First-principles data

Task: estimate the one-shot HSE06 on r2SCAN+rVV10 orbitals and geometries result for a slab model of the antipolar orthorhombic Pbca ZrO2 (100) surface (free-standing, 6 cation layers) (indices referred to a 10.1 × 5.3 × 5.1 Å cell, 1 × (2 N substituting for 3 O) per 27 Å² surface cell on each side) (remark: this method missed its lab check; the k-mesh can miss a band edge).
Answer: ionisation energy (from the bulk band edge, mean of both faces) 6.88 eV